When MgSi8C8 (space group P-6m2) is calculated with DFT-PBEsol, the shear modulus is 167 GPa and the Young's modulus is 392 GPa.
We ran DFT-r2SCAN on Na2PtIn (space group F-43m) and found that its shear modulus is 17 GPa and its Young's modulus is 45 GPa.
When Hf2Ta2C2AsP (space group P-6m2) is calculated with DFT-r2SCAN, the shear modulus is 149 GPa and the Young's modulus is 364 GPa.
When MgAl2SiP4 (space group Pc) is calculated with DFT-r2SCAN, the shear modulus is 43 GPa and the Young's modulus is 111 GPa.
When Be5Al6O14 (space group P21) is calculated with DFT-r2SCAN, the shear modulus is 124 GPa and the Young's modulus is 309 GPa.
We ran r²SCAN+rVV10 on Na3WSb3Te2O18 (space group P3) and found that its shear modulus is 59 GPa and its Young's modulus is 151 GPa.
When Bi2CdSe4 (space group R-3m) is calculated with r²SCAN+D4, the shear modulus is 19 GPa and the Young's modulus is 48 GPa.
When Ca9Pd (space group P-3m1) is calculated with DFT-r2SCAN, the shear modulus is 9 GPa and the Young's modulus is 24 GPa.
When Nb3Ge2 (space group P4/mbm) is calculated with DFT-r2SCAN, the shear modulus is 96 GPa and the Young's modulus is 245 GPa.
When Li3AgIn4Se4S4 (space group R3m) is calculated with r²SCAN+rVV10, the shear modulus is 35 GPa and the Young's modulus is 88 GPa.
When Fe7Te6 (space group Cmm2) is calculated with DFT-r2SCAN, the shear modulus is 19 GPa and the Young's modulus is 47 GPa.
When Ga4Ge3SiSe4 (space group R-3m) is calculated with r²SCAN+D4, the shear modulus is 23 GPa and the Young's modulus is 58 GPa.